First-principles data

DFT-r2SCAN run on As4HfNi8Zr in Cmmm, (100)-plane biaxial strain: +2%, cell clamped out of plane finished: avg. NN distance rNN = 2.423 Å, minimum distance from Ni to its nearest neighbors = 2.354 Å, maximum first-shell bond length around nickel = 2.639 Å
SCAN+rVV10 run on Pd2PtYb in P4/mmm, -1.6% equibiaxial strain in (001) finished: density of states within about 0.2 eV of the Fermi energy = 0.905 states/eV per atom, ⟨vF⟩ = 3.721 10⁵ m/s, strain-induced change in total energy = 5.546 meV per atom, average in-plane normal stress (+ tensile, − compressive) = -3.385 GPa
PET-OMat-S (machine-learned potential) run on FeNb3Ru2Ti6 in Cmmm finished: volume per atom = 15.9 A^3/atom
r2SCAN+rVV10 run on Pt2S10Sn2Ti in P3m1 finished: E_form = -0.74 eV atom⁻¹
PET-OMAD-S (machine-learned potential) run on Al5NbTi6 in Cmmm, +0.8% equibiaxial strain in (010) finished: volume per atom = 16.1 A^3/atom
DFT-PBEsol run on Ga6MgZr in C2/m, chemically ordered, C2/m finished: density of states within about 0.4 eV of the Fermi energy = 0.378 states/eV per atom, ΔE vs. P4/mmm order = -0.903 meV per atom
PBEsol+D3 run on ordered Rb0.5K0.5C in Pmm2 (remark: doubtful: it includes the strain energy of another functional's geometry) finished: ΔE vs. Pmmn order = 33.75 meV per atom
DFT-r2SCAN run on CuPd2Pt3 in P-3m1, P = 6 GPa finished: optical reflectance for 589 nm light = 73.33 %, refractive index at 589 nm = 1.974, optical constant k at λ = 589 nm = 4.556, refractive index at 193 nm = 1.277, optical constant k at λ = 193 nm = 1.481
DFT-PBEsol run on KGeP in R3m finished: θD from elastic constants = 328.8 K
evGW0@r2SCAN run on Be4Zn2Se5Te in P3m1 finished: theoretical Eg = 3.45 eV
DFT (LDA) run on AsMn8P2Sb5 in Cm (remark: doubtful: it includes the strain energy of another functional's geometry) finished: E_form = -0.07 eV atom⁻¹
PBEsol+DMFT run on Ir4RuSi5 in Cmmm, at the lattice parameters of RuCo4Si5 finished: maximum long-time d-shell magnetic moment in the paramagnetic phase = 0.095 Bohr magnetons, largest equal-time local magnetic moment of any d shell = 1.349 Bohr magnetons, quasiparticle mass enhancement = 1.020